DFT results

## Bi$_4$GeS$_7$ [P-3m1, No. 164], H at an interstitial site (H$_{\mathrm{i}}$)
r2SCAN+rVV10, against HSE06's band edges results
defect's deepest level, from the nearer band edge: 0.02 eV
defect's donor level, below the conduction-band bottom: 0.02 eV
defect's acceptor level, above the valence-band top: 1.25 eV
formation energy of interstitial H⁺ at the valence-band top: 0.11 eV

## Ca3SiO [Pnma], Ag on Ca's site
a hydrogen-like model (on r2SCAN's band mass) results
remark: a hydrogen-like estimate
defect's deepest level, from the nearer band edge: 0.00 eV
Ag's acceptor level above the valence-band top: 0.00 eV

## HfTe8Cl6 [P-1], S on Cl's site
r2SCAN+rVV10, against HSE06's band edges results
defect's deepest level, from the nearer band edge: 0.62 eV
defect's acceptor level, above the valence-band top: 0.62 eV
defect's classical barrier to capture: 0.14 eV
peak energy of the acceptor's emission: 0.44 eV

## BeGaAlO$_4$ [R-3, No. 148], F at an interstitial site (F$_{\mathrm{i}}$)
r2SCAN, against HSE06's band edges results
defect's deepest level, from the nearer band edge: 2.15 eV
defect's acceptor level, above the valence-band top: 2.15 eV

## CdZn2Be2S5 [P21], P on S's site
r2SCAN+rVV10, against HSE06's band edges results
defect's deepest level, from the nearer band edge: 1.18 eV
defect's acceptor level, above the valence-band top: 1.18 eV
defect's classical barrier to capture: 4.06 eV
peak energy of the acceptor's emission: 2.43 eV

## AgBeGaTe3 [Cc], interstitial H
r2SCAN+rVV10, against HSE06's band edges results
defect's deepest level, from the nearer band edge: 0.82 eV
defect's donor level, below the conduction-band bottom: 1.00 eV
defect's acceptor level, above the valence-band top: 0.82 eV
formation energy of interstitial H⁺ at the valence-band top: 1.03 eV

## Zn2GaPN4 [I-4], Li on Zn's site
r2SCAN, against HSE06's band edges results
defect's deepest level, from the nearer band edge: 0.54 eV
defect's acceptor level, above the valence-band top: 0.54 eV

## BaGe$_2$O$_5$ [Cmce, No. 64], substitutional Ag on the Ba site (Ag$_{\mathrm{Ba}}$)
r2SCAN, against HSE06's band edges results
defect's deepest level, from the nearer band edge: 1.52 eV
height of Ag's acceptor level above the valence-band top: 1.52 eV

## MgCd4S5 [I-4], P on S's site
r2SCAN+rVV10, against HSE06's band edges results
defect's deepest level, from the nearer band edge: 1.13 eV
defect's acceptor level, above the valence-band top: 1.13 eV
defect's classical barrier to capture: 0.64 eV
peak energy of the acceptor's emission: 1.03 eV

## LiCaAs [P4/nmm, No. 129], H at an interstitial site (H$_{\mathrm{i}}$)
r2SCAN+rVV10, against HSE06's band edges results
defect's deepest level, from the nearer band edge: 0.37 eV
defect's donor level, below the conduction-band bottom: 1.32 eV
defect's acceptor level, above the valence-band top: 0.37 eV
formation energy of interstitial H⁺ at the valence-band top: 1.03 eV

## BaSrC$_3$ [P-1, No. 2], substitutional N on the C site (N$_{\mathrm{C}}$)
a hydrogen-like model (on r2SCAN+rVV10's band mass) results
remark: a hydrogen-like estimate
defect's deepest level, from the nearer band edge: 0.02 eV
dopant donor level below the conduction-band bottom: 0.02 eV

## inverse spinel Mg2TiO4 [Imma], O vacancy
r2SCAN, against HSE06's band edges results
defect's deepest level, from the nearer band edge: 0.97 eV

## MgBeSi2As4 [I-4], B on Si's site
a hydrogen-like model (on r2SCAN's band mass) results
remark: a hydrogen-like estimate
defect's deepest level, from the nearer band edge: 0.07 eV
defect's acceptor level, above the valence-band top: 0.07 eV

## Na4Ag4GaAl7O16 [P3m1], Be on Al's site
r2SCAN, against HSE06's band edges results
defect's deepest level, from the nearer band edge: 0.67 eV
defect's acceptor level, above the valence-band top: 0.67 eV

## Ag$_2$HgGeSe$_3$S [Cm, No. 8], H at an interstitial site (H$_{\mathrm{i}}$)
a hydrogen-like model (on r2SCAN+rVV10's band mass) results
remark: a hydrogen-like estimate
defect's deepest level, from the nearer band edge: 0.01 eV
defect's donor level, below the conduction-band bottom: 0.01 eV

## Mg2Cd2Te3Se [C2], interstitial H
r2SCAN+rVV10, against HSE06's band edges results
defect's deepest level, from the nearer band edge: 1.04 eV
defect's donor level, below the conduction-band bottom: 1.04 eV
defect's acceptor level, above the valence-band top: 1.29 eV
formation energy of interstitial H⁺ at the valence-band top: 0.68 eV

## P$_4$O$_6$ [P2$_1$/m, No. 11], H at an interstitial site (H$_{\mathrm{i}}$)
r2SCAN+rVV10, against HSE06's band edges results
defect's deepest level, from the nearer band edge: 2.03 eV
defect's donor level, below the conduction-band bottom: 2.03 eV
defect's acceptor level, above the valence-band top: 2.92 eV
formation energy of interstitial H⁺ at the valence-band top: -0.96 eV

## WSi$_2$N$_4$ [R3m, No. 160], substitutional C on the N site (C$_{\mathrm{N}}$)
a hydrogen-like model (on r2SCAN+rVV10's band mass) results
remark: a hydrogen-like estimate
defect's deepest level, from the nearer band edge: 0.17 eV
dopant acceptor level above the valence-band top: 0.17 eV

## MgGeP$_2$ [Pca2$_1$, No. 29], substitutional Li on the Mg site (Li$_{\mathrm{Mg}}$)
r2SCAN, against HSE06's band edges results
defect's deepest level, from the nearer band edge: 0.22 eV
defect's acceptor level, above the valence-band top: 0.22 eV
defect's classical barrier to capture: 4.00 eV
peak energy of the acceptor's emission: 1.76 eV

## ZnInAl$_2$AsSe$_4$ [P1, No. 1], substitutional N on the Se site (N$_{\mathrm{Se}}$)
r2SCAN+rVV10, against HSE06's band edges results
defect's deepest level, from the nearer band edge: 0.52 eV
N's acceptor level above the valence-band top: 0.52 eV

## SnGe$_2$Si [I-42d, No. 122], substitutional Al on the Si site (Al$_{\mathrm{Si}}$)
a hydrogen-like model (on r2SCAN's band mass) results
remark: a hydrogen-like estimate
defect's deepest level, from the nearer band edge: 0.01 eV
Al's acceptor level above the valence-band top: 0.01 eV

## LiAl$_7$As$_6$S$_2$ [Pbam, No. 55], substitutional Ge on the As site (Ge$_{\mathrm{As}}$)
r2SCAN+rVV10, against HSE06's band edges results
defect's deepest level, from the nearer band edge: 0.45 eV
dopant acceptor level above the valence-band top: 0.45 eV

## Li$_7$Ba$_6$Cu$_3$MgGe$_4$Si$_2$S$_{24}$ [P1, No. 1], substitutional P on the S site (P$_{\mathrm{S}}$)
r2SCAN, against HSE06's band edges results
defect's deepest level, from the nearer band edge: 1.20 eV
defect's acceptor level, above the valence-band top: 1.20 eV
defect's classical barrier to capture: 1.57 eV

## AgCdBeAlS4 [Pc], Pd on Ag's site
r2SCAN+rVV10, against HSE06's band edges results
defect's deepest level, from the nearer band edge: 1.49 eV
defect's donor level, below the conduction-band bottom: 2.60 eV
defect's acceptor level, above the valence-band top: 1.90 eV
defect's classical barrier to capture: 1.46 eV
peak energy of the acceptor's emission: 1.51 eV